A neutral P vacancy (next to 4 In) in In2AlPSb2 (P3m1) (48-atom cell, from the pure elements) was studied in GGA-PBEsol (remark: doubtful), where its formation energy E_f equals 1.49 eV. Within HSE, the (100) face of TiNb₅ (Cmmm, #65) (thickness t = 9.2 Å) (remark: doubtful: it includes the strain energy of another functional's geometry) is found to have a surface energy σ of 2.17 J/m^2.